{"compound": "TiMoRh₆", "space_group": "P4/mmm", "method": "r2SCAN", "free-carrier plasma energy without interband screening [eV]": 5.53, "energy of the lowest-lying plasmon [eV]": 9.61, "plasmonic figure of merit −ε′/ε″ at 633 nm": 0.05, "solar absorptance of an opaque sample [%]": 30, "T_vis of a 10 nm film [%]": 6, "hyperbolic window width [eV]": 0.00}